crystal, space group, system, functional, result
ZnSnPBi, "Pmm2, #25", -, PBE+D3(BJ), electronic density of states near the Fermi level (within about 0.2 eV) 0.179 states/eV per atom; Fermi-surface average of vF 4.016 10⁵ m/s
LuOs3B2, "P6/mmm, #191", -, PW91, electronic density of states near the Fermi level (within about 0.2 eV) 0.496 states/eV per atom
ω-titanium, -, -, DFT (PBE), electronic density of states near the Fermi level (within about 0.2 eV) 0.977 states/eV per atom; Fermi-surface average of vF 2.208 10⁵ m/s; ΔE vs. BCC -116.2 meV/atom
Hf3TiN4, "I4/mmm, #139", "biaxially strained by +2.4% in the (001) plane, cell otherwise fixed", DFT (PBE), electronic density of states near the Fermi level (within about 0.2 eV) 0.380 states/eV per atom; energy difference ΔE with respect to the unstrained lattice 25.05 meV/atom; mean in-plane stress (negative in compression) 14.10 GPa